First-principles data

1. GaCr(BO₃)₂ [R-3, #148], at 300 K: r²SCAN+U ω at 50% κph accumulation (100 nm grains) 147 1/cm, ω at 90% κph accumulation (100 nm grains) 329 1/cm